Calculated properties

crystal  symmetry  case  method  remark  result  measured
CuMg(SeO3)2  C2/m  at 600 K  r2SCAN meta-GGA  -  κph 4.3 W m⁻¹ K⁻¹; kL (no isotope scattering) 4.3 W m⁻¹ K⁻¹; lattice thermal conductivity at a crystallite size of 100 nm 3.3 W m⁻¹ K⁻¹; lattice thermal diffusivity 1.5 mm²/s; heat capacity at constant volume (Cv) 2.80 MJ/(m³ K); specific-heat-weighted anharmonic phonon linewidth in percent of frequency 4.5  -
Sr₁₀MgRu₄O₂₀  I4/m  at 300 kelvin  r2SCAN meta-GGA  -  lattice thermal conductivity (κl) along [100] 3.9 W m⁻¹ K⁻¹; κ_lat (b axis) 3.9 W m⁻¹ K⁻¹; LTC along the c-axis 3.4 W m⁻¹ K⁻¹  -
Zn₂AuGaTe₄  I4̄2m  at 300 kelvin  r²SCAN+rVV10  -  κph 1.6 W m⁻¹ K⁻¹; kL (no isotope scattering) 1.6 W m⁻¹ K⁻¹; lattice thermal conductivity at a crystallite size of 100 nm 1.0 W m⁻¹ K⁻¹; lattice thermal diffusivity 1.2 mm²/s; heat capacity at constant volume (Cv) 1.39 MJ/(m³ K); specific-heat-weighted anharmonic phonon linewidth in percent of frequency 3.3  -
RbSmS₂  R3̄m  at 600 kelvin  r²SCAN+rVV10  -  lattice thermal conductivity (κl) along [100] 2.2 W m⁻¹ K⁻¹; κ_lat (b axis) 2.2 W m⁻¹ K⁻¹; LTC along the c-axis 1.3 W m⁻¹ K⁻¹  -
MnInCr₂O₆  P1  at 600 kelvin  r²SCAN+U  -  κph 4.9 W m⁻¹ K⁻¹; kL (no isotope scattering) 4.9 W m⁻¹ K⁻¹; lattice thermal conductivity at a crystallite size of 100 nm 3.5 W m⁻¹ K⁻¹; lattice thermal diffusivity 1.3 mm²/s; heat capacity at constant volume (Cv) 3.63 MJ/(m³ K); specific-heat-weighted anharmonic phonon linewidth in percent of frequency 3.0  -
NiGe(BO₃)₂  R3̄  at 600 kelvin  r²SCAN+U  -  lattice thermal conductivity (κl) along [100] 11 W m⁻¹ K⁻¹; κ_lat (b axis) 11 W m⁻¹ K⁻¹; LTC along the c-axis 8.0 W m⁻¹ K⁻¹  -
Ga₂Se₂S  Imm2  at 300 kelvin  r²SCAN+rVV10  -  κph 10 W m⁻¹ K⁻¹; kL (no isotope scattering) 10 W m⁻¹ K⁻¹; lattice thermal conductivity at a crystallite size of 100 nm 5.8 W m⁻¹ K⁻¹; lattice thermal diffusivity 6.2 mm²/s; heat capacity at constant volume (Cv) 1.62 MJ/(m³ K); specific-heat-weighted anharmonic phonon linewidth in percent of frequency 0.82  -
layered Li₂MnO₃  C2/m  at 300 kelvin  r²SCAN+U  -  κph 9.9 W m⁻¹ K⁻¹; kL (no isotope scattering) 10 W m⁻¹ K⁻¹; lattice thermal conductivity at a crystallite size of 100 nm 7.2 W m⁻¹ K⁻¹; lattice thermal diffusivity 2.7 mm²/s; heat capacity at constant volume (Cv) 3.61 MJ/(m³ K); specific-heat-weighted anharmonic phonon linewidth in percent of frequency 2.4  -
MnGa₂Se₄  I4̄2m  at 300 kelvin  r2SCAN meta-GGA  -  lattice thermal conductivity (κl) along [100] 10 W m⁻¹ K⁻¹; κ_lat (b axis) 10 W m⁻¹ K⁻¹; LTC along the c-axis 5.9 W m⁻¹ K⁻¹  -
quadruple perovskite ErCu₃Fe₄O₁₂  -  at 300 kelvin  r²SCAN+U  -  κph 1.8 W m⁻¹ K⁻¹; kL (no isotope scattering) 1.9 W m⁻¹ K⁻¹; lattice thermal conductivity at a crystallite size of 100 nm 1.8 W m⁻¹ K⁻¹; lattice thermal diffusivity 0.57 mm²/s; heat capacity at constant volume (Cv) 3.19 MJ/(m³ K); specific-heat-weighted anharmonic phonon linewidth in percent of frequency 5.2  -
GaCrSe3  Cmc21  at 600 K  r²SCAN+rVV10  -  κph 5.1 W m⁻¹ K⁻¹; kL (no isotope scattering) 5.2 W m⁻¹ K⁻¹; lattice thermal conductivity at a crystallite size of 100 nm 3.3 W m⁻¹ K⁻¹; lattice thermal diffusivity 2.8 mm²/s; heat capacity at constant volume (Cv) 1.82 MJ/(m³ K); specific-heat-weighted anharmonic phonon linewidth in percent of frequency 1.5  -
Ca₂Cu₃O₅  Cmmm  at 300 kelvin  r2SCAN meta-GGA  -  κph 6.6 W m⁻¹ K⁻¹; kL (no isotope scattering) 6.6 W m⁻¹ K⁻¹; lattice thermal conductivity at a crystallite size of 100 nm 5.4 W m⁻¹ K⁻¹; lattice thermal diffusivity 2.3 mm²/s; heat capacity at constant volume (Cv) 2.92 MJ/(m³ K); specific-heat-weighted anharmonic phonon linewidth in percent of frequency 3.4  -
BaTiIrO₆  P312  at 300 kelvin  r2SCAN meta-GGA  -  lattice thermal conductivity (κl) along [100] 3.9 W m⁻¹ K⁻¹; κ_lat (b axis) 3.9 W m⁻¹ K⁻¹; LTC along the c-axis 2.2 W m⁻¹ K⁻¹  -
Ac2(CN2)S2  C2/m  at 600 K  r2SCAN meta-GGA  -  lattice thermal conductivity (κl) along [100] 3.7 W m⁻¹ K⁻¹; κ_lat (b axis) 3.0 W m⁻¹ K⁻¹; LTC along the c-axis 3.0 W m⁻¹ K⁻¹  -
BaCaSn  P4/nmm  at 600 K  r2SCAN meta-GGA  -  κph 1.0 W m⁻¹ K⁻¹; kL (no isotope scattering) 1.0 W m⁻¹ K⁻¹; lattice thermal conductivity at a crystallite size of 100 nm 0.85 W m⁻¹ K⁻¹; lattice thermal diffusivity 0.96 mm²/s; heat capacity at constant volume (Cv) 1.06 MJ/(m³ K); specific-heat-weighted anharmonic phonon linewidth in percent of frequency 4.3  -
Au₃ScO₆  P1̄  at 300 kelvin  r2SCAN meta-GGA  -  lattice thermal conductivity (κl) along [100] 8.1 W m⁻¹ K⁻¹; κ_lat (b axis) 12 W m⁻¹ K⁻¹; LTC along the c-axis 10 W m⁻¹ K⁻¹  -
Gd₂TeS₂  P3̄m1  at 600 kelvin  r²SCAN+rVV10  -  lattice thermal conductivity (κl) along [100] 1.7 W m⁻¹ K⁻¹; κ_lat (b axis) 1.7 W m⁻¹ K⁻¹; LTC along the c-axis 1.9 W m⁻¹ K⁻¹  -
LiMg₂ReN₄  Pmn2₁  at 300 kelvin  r2SCAN meta-GGA  -  lattice thermal conductivity (κl) along [100] 14 W m⁻¹ K⁻¹; κ_lat (b axis) 15 W m⁻¹ K⁻¹; LTC along the c-axis 18 W m⁻¹ K⁻¹  -
Ta₄AlC₃  P6₃/mmc  at 600 kelvin  r2SCAN meta-GGA  metallic, and in good metals electrons carry most of the heat; by r2SCAN, their part is 15 W/(m K) at 300 K; the lattice part leaves out scattering by electrons, so may be too high  lattice thermal conductivity (κl) along [100] 20 W m⁻¹ K⁻¹; κ_lat (b axis) 20 W m⁻¹ K⁻¹; LTC along the c-axis 5.5 W m⁻¹ K⁻¹  -
AsP₅  Cm  at 300 kelvin  r²SCAN+rVV10  -  lattice thermal conductivity (κl) along [100] 3.5 W m⁻¹ K⁻¹; κ_lat (b axis) 51 W m⁻¹ K⁻¹; LTC along the c-axis 6.2 W m⁻¹ K⁻¹  -
TiVO3  R3c  at 600 K  r²SCAN+U  -  lattice thermal conductivity (κl) along [100] 6.5 W m⁻¹ K⁻¹; κ_lat (b axis) 6.5 W m⁻¹ K⁻¹; LTC along the c-axis 7.7 W m⁻¹ K⁻¹  -
TiS  P6̄m2  at 300 kelvin  r2SCAN meta-GGA  metallic, and in good metals electrons carry most of the heat; the lattice part leaves out scattering by electrons, so may be too high  lattice thermal conductivity (κl) along [100] 54 W m⁻¹ K⁻¹; κ_lat (b axis) 54 W m⁻¹ K⁻¹; LTC along the c-axis 89 W m⁻¹ K⁻¹  TiS (α): thermal conductivity = 4.81 W/(m K)
Ba2Mg(BO3)2  R-3m  at 300 K  r2SCAN meta-GGA  -  lattice thermal conductivity (κl) along [100] 3.7 W m⁻¹ K⁻¹; κ_lat (b axis) 3.7 W m⁻¹ K⁻¹; LTC along the c-axis 2.2 W m⁻¹ K⁻¹  -
pseudo-hollandite RbCr₅Se₈  -  at 600 kelvin  r2SCAN meta-GGA  -  lattice thermal conductivity (κl) along [100] 0.96 W m⁻¹ K⁻¹; κ_lat (b axis) 1.9 W m⁻¹ K⁻¹; LTC along the c-axis 0.75 W m⁻¹ K⁻¹  -